Calculated properties

trigonal SnInAuPt (P3m1) by DFT-r2SCAN => density 12.16 g/cm³, energy above competing phases 23 meV/atom, cohesive energy 4.11 eV/atom, states at Fermi level 0.41 per eV per atom
cubic Pb2Rb2O3 (I2_13) by HSE06 with spin-orbit coupling => share of the conduction edge's spins on one axis in HSE06 33 %, spin splitting at the conduction edge in HSE06 31 meV, band gap with spin-orbit coupling in HSE06 1.88 eV, spin splitting at the valence edge in HSE06 0.000 meV, Rashba coefficient of the conduction edge in HSE06 0.57 eV Å, Rashba coefficient of the valence edge in HSE06 0.01 eV Å